hexagonal Hf2ZrW3N6 in P-6, #174
functional: PBE
remark: doubtful: it includes the strain energy of another functional's geometry
mixing energy relative to HfWN2 and ZrWN2 in the P-6 structure: 1.714 meV per atom

trigonal HfZr2W3N6 in P3, #143
functional: rSCAN
remark: doubtful: it includes the strain energy of another functional's geometry
mixing energy relative to HfWN2 and ZrWN2 in the P-6 structure: -0.630 meV per atom